Computed values

compound  symmetry  case  method  result
3R-tantalum(IV) sulfide  -  (0001) plane strained biaxially by -2%  rev-vdW-DF2  calculated band gap 0.00 eV
Cl$_2$F$_2$La$_2$Se  R$\bar{3}$m, No. 166  [1$\bar{1}$00] axis strained uniaxially by +2.4%  PET-MAD-S 1.6+D3(BJ) (machine-learned potential)  lowest Γ-point phonon frequency excluding acoustic modes (imaginary reported as negative) 51.26 cm-1